Computed values

* Mg4IrCuIn2 (P-6m2): SG4 volume 19.1 Å3/atom
* AuIn₃ (Pmm2, orthorhombic): SCAN+rVV10 (remark: doubtful: it includes the strain energy of another functional's geometry) formation energy per atom -0.03 eV/atom